Calculations on a Cl atom (bonded to Si) of intact adsorbed SiHCl3 on clean Al(111) (surface concentration Γ = 0.91 nm⁻²) with r2SCAN ΔSCF on r2SCAN+rVV10 geometries (remark: not checked against measurements; partly dissociated, with a bond stretched by over 18%; at best metastable, as a reacted form is lower) yield a Cl 2p3/2 BE shift, initial-state part (adsorbate-free surface WF added, reference: Cl bonded to Si in gas-phase SiHCl3) of -1.04 eV.
Calculations on a Cl atom (bonded to Nb; Cl-Nb 2.26 Å) of intact adsorbed NbCl5 on H-terminated Si(100)-(2×1) (one H per dimer atom) (surface concentration Γ = 0.85 nm⁻²) with r2SCAN ΔSCF on r2SCAN+rVV10 geometries (remark: not checked against measurements) yield a Cl 2p3/2 initial-state CLS relative to the Cl bonded to Nb in the free NbCl5 molecule, mean of 5 such atoms of -0.02 eV.